amorphous In-Zn oxide (In:Zn = 5:1), In atom (neighbours O at 2.07, 2.08, 2.12, 2.19 and 2.28 Å; nearest metal In at 3.18 Å; 2.79 Å from the defect) at interstitial H (charge +1; as a hydroxyl; nearest metals In at 2.4 Å, In at 2.6 Å, Zn at 2.8 Å, In at 2.8 Å and In at 2.8 Å) | LAK on r²SCAN geometries (remark: such values missed their lab check, which had only other elements; a learned potential made the glass; the sign means little, as η is near 1) | ¹¹⁵In quadrupolar coupling constant C_Q: 127 MHz | EFG tensor asymmetry: 0.98
a-InZnO (In:Zn = 2:1), In atom (bonded to 5 O; to 6 O without the defect; 2.46 Å from the defect) at an O vacancy holding one H (charge +1; as H on metal; the missing O was bonded to 3 In and 1 Zn; nearest metals In at 2.1 Å, In at 2.2 Å, In at 2.5 Å, Zn at 2.7 Å and In at 3.6 Å) | HSE06 on r²SCAN geometries (remark: such values missed their lab check, which had only other elements; a learned potential made the glass; includes a lasting rearrangement of the glass; the sign means little, as η is near 1) | ¹¹⁵In quadrupolar coupling constant C_Q: -211 MHz
amorphous InGaZnO_x (In/Ga/Zn molar ratio 3/2/1), In atom (bonded to 5 O; to 6 O without the defect; 2.24 Å from the defect) at an O vacancy (charge +2; the missing O was bonded to 4 In; nearest metals In at 2.2 Å, In at 2.4 Å, In at 2.5 Å, In at 2.5 Å and In at 3.0 Å) | HSE06 on r²SCAN geometries (remark: such values missed their lab check, which had only other elements; a learned potential made the glass) | ¹¹⁵In quadrupolar coupling constant C_Q: 272 MHz
a-InGaO (In:Ga = 2:1), In atom (bonded to 6 O; 3.90 Å from the defect) at interstitial H (charge -1; as H on metal; nearest metals Ga at 1.7 Å, In at 1.9 Å, Ga at 3.0 Å, In at 3.2 Å and In at 3.4 Å) | HSE06 on r²SCAN geometries (remark: such values missed their lab check, which had only other elements; a learned potential made the glass; the structure isn't a minimum in HSE06; usually not the lowest form at this charge; the sign means little, as η is near 1) | ¹¹⁵In quadrupolar coupling constant C_Q: 94 MHz
amorphous In-Ga oxide (In:Ga = 3:1), In atom (bonded to 6 O; 3.94 Å from the defect) at an O vacancy (charge 0; the missing O was bonded to 3 In and 1 Ga; nearest metals In at 1.5 Å, In at 2.4 Å, Ga at 2.5 Å, In at 2.6 Å and In at 2.8 Å) | HSE06 on r²SCAN geometries (remark: such values missed their lab check, which had only other elements; a learned potential made the glass; it may ionize in a larger cell; includes a lasting rearrangement of the glass) | ¹¹⁵In quadrupolar coupling constant C_Q: 183 MHz
amorphous InGaZnO_x (In/Ga/Zn molar ratio 10/1/1), In atom (bonded to 6 O; 3.38 Å from the defect) at interstitial H (charge -1; as a hydroxyl; nearest metals In at 2.4 Å, In at 2.7 Å, In at 2.8 Å, Ga at 2.9 Å and In at 3.4 Å) | r2SCAN meta-GGA (remark: such values missed their lab check, which had only other elements; a learned potential made the glass; the structure isn't a minimum in HSE06; it may ionize in a larger cell; metals trap two of the electrons, and in HSE06 such forms are almost never as stable as charge +1; includes a lasting rearrangement of the glass) | ¹¹⁵In quadrupolar coupling constant C_Q: -303 MHz | EFG tensor asymmetry: 0.50
am-In2O3, In atom (bonded to 5 O; to 6 O without the defect; 3.42 Å from the defect) at an O vacancy (charge +2; the missing O was bonded to 3 In; nearest metals In at 2.2 Å, In at 2.3 Å, In at 2.4 Å, In at 3.1 Å and In at 3.2 Å) | r2SCAN meta-GGA (remark: such values missed their lab check, which had only other elements; a learned potential made the glass) | ¹¹⁵In quadrupolar coupling constant C_Q: 282 MHz | EFG tensor asymmetry: 0.88